Computed values

With PET-OMat-S (machine-learned potential), we obtain for monoclinic SnGeSi4O12 (space group C2) (under biaxial strain of +1% in the (001) plane) a strain energy of 0.815 meV atom⁻¹ and a half-trace of the in-plane stress tensor (compression negative) of 0.924 GPa. With PET-OMAD-S (machine-learned potential), we obtain for orthorhombic Ge3Si7 (space group Imm2) (under biaxial strain of +1.5% in the (001) plane) a strain energy of 3.718 meV atom⁻¹ and a half-trace of the in-plane stress tensor (compression negative) of 1.879 GPa. Calculations on Zn5S3SeTe (space group Imm2) (-0.5% biaxial strain in the (001) plane) with WC yield a strain energy of 0.253 meV atom⁻¹ and a half-trace of the in-plane stress tensor (compression negative) of -0.384 GPa. With PET-MAD-S 1.6 (machine-learned potential), we obtain for monoclinic LiBO2 (lithium metaborate) (space group P2_1/c) (under biaxial strain of -1% in the (001) plane) a strain energy of 0.963 meV atom⁻¹ and a half-trace of the in-plane stress tensor (compression negative) of -1.563 GPa. With PET-MAD-S 1.6+D3(BJ) (machine-learned potential), we obtain for tetragonal MgHg4S5 (space group I-4) (uniaxial [110] strain of +3%, laterally clamped) a strain energy of 4.984 meV atom⁻¹ and a uniaxial stress (tension positive) of 2.162 GPa. Calculations on Ti4NbN5 (space group C2/m) (+2% uniaxial strain along [100], other dimensions held) with PET-OMAD-S (machine-learned potential) yield a strain energy of 4.850 meV atom⁻¹ and a uniaxial stress (tension positive) of 7.929 GPa. Calculations on GaAl2N3 (space group Cm) (+3.6% biaxial strain in the (001) plane) with CHGNet 0.3.0 (machine-learned potential) yield a strain energy of 21.38 meV atom⁻¹ and a half-trace of the in-plane stress tensor (compression negative) of 8.397 GPa. Calculations on an ultrathin sheet of BiSBr (bismuth sulfobromide) (-1.5% in-plane biaxial strain) with PET-OMat-S (machine-learned potential) yield a strain energy of 3.300 meV atom⁻¹ and a mean in-plane 2D stress (positive = tensile) of -0.935 N/m. Calculations on trigonal Ni3AgIn6 (space group P3m1) (under biaxial strain of -3.6% in the (11-20) plane) with PET-MAD-S 1.6 (machine-learned potential) yield a strain energy of 27.22 meV atom⁻¹ and a half-trace of the in-plane stress tensor (compression negative) of -7.053 GPa. Calculations on orthorhombic W2Co2CS (space group Pmn2_1) (+2% [010] uniaxial strain) with SevenNet-0 (machine-learned potential) yield a strain energy of 2.202 meV atom⁻¹ and a uniaxial stress (tension positive) of 2.986 GPa. Calculations on rhombohedral Zn3GeO4 (space group R3m) (under biaxial strain of +1% in the (0001) plane) with r²SCAN+rVV10 yield a strain energy of 1.742 meV atom⁻¹ and a half-trace of the in-plane stress tensor (compression negative) of 2.435 GPa. Calculations on orthorhombic Na2PtO2 (space group Immm) (ε_biax = +2.4% in the (001) plane, all other strains zero) with PET-OMAD-S (machine-learned potential) yield a strain energy of 9.949 meV atom⁻¹ and a half-trace of the in-plane stress tensor (compression negative) of 4.645 GPa. With rev-vdW-DF2, we obtain for orthorhombic WMo3Te8 (space group Imm2) (+1.2% [010] uniaxial strain) a strain energy of 0.394 meV atom⁻¹ and a uniaxial stress (tension positive) of 0.489 GPa. Calculations on orthorhombic Bi2Se3 (bismuth selenide) (space group Pnma) (ε_biax = -2.4% in the (010) plane, all other strains zero) with GFN1-xTB (tight binding) yield a strain energy of 15.47 meV atom⁻¹ and a half-trace of the in-plane stress tensor (compression negative) of -4.435 GPa. With GGA-PBEsol, we obtain for tetragonal HfZrTi2O8 (space group P422) (uniaxial [110] strain of -4.5%, laterally clamped) a strain energy of 23.35 meV atom⁻¹ and a uniaxial stress (tension positive) of -16.19 GPa. With PET-OMAD-S+D3(BJ) (machine-learned potential), we obtain for orthorhombic AgCuS (silver copper sulfide) (space group Cmcm) (under biaxial strain of -1.2% in the (010) plane) (remark: doubtful: it relaxed to a cell whose proportions differ from the given one's by over 8%) a strain energy of 1.613 meV atom⁻¹ and a half-trace of the in-plane stress tensor (compression negative) of -1.270 GPa.